r2SCAN+rVV10//rev-vdW-DF2 predicts that SiF3I adsorbed on Si-terminated C54-TiSi2(111) (remark: the same calculation in rev-vdW-DF2 missed its lab check) has an adsorption energy (negative if bound) of -0.34 eV and a formation energy (against HF(g), SiH4(g), HI(g) and H2(g)) of -5.08 eV.